{"formula": "a-InGaZnO4 model prepared by cooling at 3 K/ps", "case": "O atom (bonded to 2 Ga and 1 Zn at 1.83 to 2.00 Å), melt-quench model no. 1, without defects", "xc": "HSE06 on r²SCAN geometries", "remark": "such values missed their lab check; a learned potential made the glass", "¹⁷O quadrupolar coupling constant C_Q [MHz]": 5.30}
{"formula": "α-cristobalite SiO2(101) with 4.9 single silanols per nm²", "case": "Mo atom (in CH3Cl3MoO; bonded to O and 3 Cl, and to 2 O of the surface) of the adsorbed product of the step O-MoCl4* + MeOH → O-MoCl3(OMe)* + HCl (earlier: MoCl5 binds at O-H and loses Cl as HCl), coverage 0.61 per nm²", "xc": "PBEsol ΔSCF on r²SCAN+rVV10 geometries", "remark": "not checked against measurements; the product may have lower forms; about the mean of a spin-split line; functionals disagree widely; less sure for a transition metal in a compound", "core-level Mo 3d5/2 binding-energy shift (relative to Mo bonded to 6 C in gaseous hexacarbonylmolybdenum) [eV]": 2.80}